Calculations on Ba3CrN3 in P63/m with HSE yield an average DOS within approximately ±0.4 eV of the Fermi level of 0.111 states/eV per atom.